First-principles data

## amorphous InGaZnO$_{4}$ (a-InGaZnO$_{4}$), Zn atom (bonded to 4 O; 3.31 Å from the defect) at an O vacancy holding one H (charge +1; as H on metal; the missing O was bonded to 1 In and 2 Ga; nearest metals Ga at 1.9 Å, Ga at 2.1 Å, In at 2.3 Å, Zn at 2.8 Å and Zn at 3.1 Å)
LAK on r2SCAN geometries results
remark: such values missed their lab check; a learned potential made the glass; includes a lasting rearrangement of the glass
quadrupole coupling C_Q of ⁶⁷Zn: 25.6 MHz

## amorphous indium zinc oxide with an atomic In:Zn ratio of 1:3, Zn atom (bonded to 4 O; 3.88 Å from the defect) at an O vacancy holding one H (charge -1; as H on metal; the missing O was bonded to 4 Zn; nearest metals Zn at 1.3 Å, Zn at 1.7 Å, Zn at 1.7 Å, Zn at 2.8 Å and In at 3.3 Å)
LAK on r2SCAN geometries results
remark: such values missed their lab check; a learned potential made the glass; it may ionize in a larger cell; metals trap two of the electrons, and in HSE06 such forms are almost never as stable as charge +1; includes a lasting rearrangement of the glass
quadrupole coupling C_Q of ⁶⁷Zn: 19.5 MHz